Q: What does HSE06-D3(BJ)//r²SCAN+rVV10 give for the reaction O-Zr(C5H5)(NMe2)2* + OH → O-Zr(C5H5)(NMe2)(NMeCH2)* + H2O (hydrogen abstraction by a radical; following O-H* + ZrCp(NMe2)3 → O-Zr(C5H5)(NMe2)2* + HNMe2; the grafted Zr is bonded to one O of the surface) on hydroxylated α-cristobalite SiO₂(101) (single silanols, 4.9 OH/nm²) (1.63 nm² cell)?
A: The computed thin-slab Eg including surface states prior to reaction is 4.97 eV, the highest occupied orbital energy E_HOMO of the unreacted slab (vacuum level at zero) is -5.95 eV, the E_LUMO of the slab vs. vacuum (before the step) is -0.98 eV, the computed thin-slab band gap including surface states after the reaction and removal of any gaseous product is 2.13 eV, the highest occupied level of the slab relative to the vacuum level after the reaction and removal of any gaseous product is -4.02 eV and the E_LUMO − E_vac of the slab after reaction, with any gaseous byproduct removed is -1.89 eV.

Q: What does HSE06-D3(BJ)//r²SCAN+rVV10 give for the reaction GeCl3* + H* → GeCl2* + HCl(g) (elimination from an adsorbed fragment; the group's Cl leaves with the other site's H, and its Ge atom bonds to that site) at two bonded surface atoms (Ge-GeCl3 and Ge-H) on Si(110) slab with the remaining surface sites capped by H atoms (1.25 nm² cell) (remark: its k-points omit Γ, so the gap may be too wide; the saddle may be that of another motion)?
A: The computed gap between the highest occupied and lowest unoccupied levels of the thin slab at the transition state (surface states included) is 1.36 eV.